DFT results

- K2RhO2F (space group P-3m1): PBE0 volume 13.9 Å³/atom
- SrMg5 (space group F-43m): DFT-PBEsol (remark: without LO-TO splitting) highest zone-center phonon frequency 306 cm-1
- Sc2AlN3 (space group Immm), under uniaxial strain of -0.5% in the [001] direction: DFT-HSE06 calculated band gap 1.57 eV
- dibismuth tetroxide (BiO2) (space group C2/c), under uniaxial strain of +2% in the [001] direction: DFT-PBEsol energy relative to the unstrained cell 1.584 meV/atom, uniaxial stress, positive in tension 1.642 GPa